- Al4Sb3As (space group P-43m), Pd on Al's site, an ordered alloy: DD-RSH-CAM (remark: a charge may not be stable) lowest stable charge state -2 e
- cubic boron phosphide, platinum at an interstitial site: DFT-HSE06 (remark: a lower state may be missing; a further charge may be stable; this method missed its lab check) lowest stable charge state 0.00 e
- ordered In0.25Al0.75P (space group P-43m, no. 215), platinum at an interstitial site, atomically ordered alloy: r²SCAN with HSE06 band edges (remark: a lower state may be missing) lowest stable charge state 0.00 e
- α-MoO3 (space group Pnma), Au on Mo's site: r²SCAN+rVV10 with HSE06 band edges (remark: a charge may not be stable; the carriers may be the host's own) lowest stable charge state -5 e
- trigonal tellurium (space group P3121, no. 152), carbon at an interstitial site: DFT-HSE06 (remark: a lower state may be missing; this method missed its lab check) lowest stable charge state -1 e
- HfSiO4 (space group I41/amd), Mn on Si's site: DFT-HSE06 (remark: this method missed its lab check) lowest stable charge state -2 e
- rutile germanium oxide (space group P42/mnm, no. 136), iron at an interstitial site: r²SCAN with HSE06 band edges (remark: a lower state may be missing; a further charge may be stable) lowest stable charge state 0.00 e
- ordered Ga0.5Al0.5Sb (space group P-4m2, no. 115), carbon at an interstitial site, atomically ordered alloy: r²SCAN+rVV10 with HSE06 band edges (remark: a charge may not be stable; a lower state may be missing) lowest stable charge state -2 e
- tetragonal barium titanium oxide, niobium at the barium position: r²SCAN with HSE06 band edges (remark: the perfect host is probably unstable at 0 K; a lower state may be missing; a further charge may be stable) lowest stable charge state 1 e